ωB97M-V/C-PCM//B3LYP-D4 with no outer waters and a literature proton hydration energy run on acid dissociation [SnF2(OH)2(H2O)2] ⇌ [SnF2(OH)3(H2O)]⁻ + H⁺ in water (remark: the same calculation in ωB97M-V/SMD missed its lab check) finished: −log Ka at 25 °C = 0.7